DFT results

Formula & Symmetry & Theory & Extinction coefficient κ of the film at a wavelength of 365 nm & Film RI at 365 nm \\
\hline
CaBe2Ge2-type Ir2GdSi2 & - & r2SCAN+rVV10, with independent particles & 2.11 & 2.40 \\
cubic Mn2Tl2O7 & Fd-3m & r2SCAN, with independent particles & 2.08 & 3.34 \\
hexagonal MnHfGe & P-62m & r2SCAN, with independent particles & 2.27 & 2.78 \\
Sc3Pd4 & R-3 & r2SCAN, with independent particles & 2.22 & 2.68 \\
orthorhombic ZnZr2Hf & Cmcm & r2SCAN, with independent particles & 2.67 & 2.02 \\
GdBi & Fm-3m & r2SCAN, with independent particles & 1.98 & 2.96 \\
tetragonal In2Hg2Na & I4/mmm & r2SCAN, with independent particles & 3.07 & 1.33 \\
monoclinic Zn2Hg5Dy4 & P2/m & r2SCAN+rVV10, with independent particles & 2.13 & 2.06 \\
orthorhombic BiZr3N & Cmcm & r2SCAN, with independent particles & 2.17 & 2.85 \\
AlB2-type scandium diboride & P6/mmm & r2SCAN, with independent particles & 1.90 & 2.61 \\
monoclinic AuAgPr2 & P21/m & r2SCAN, with independent particles & 1.91 & 1.79 \\
pyrochlore cadmium pyrotantalate & - & r2SCAN with the gap of HSE06, with independent particles & 0.00 & 2.37 \\
Li7W5O16 & P1 & r2SCAN+U with the gap of HSE06, with independent particles & 0.28 & 2.50 \\
trigonal Nb3Ba2KO9 & P-3m1 & r2SCAN, with independent particles & 0.04 & 2.08 \\
tetragonal IrFe3La4Si4 & P-4m2 & r2SCAN, with independent particles & 2.31 & 2.64 \\
tetragonal Ho5PS4 & I4/m & r2SCAN, with independent particles & 0.63 & 2.02 \\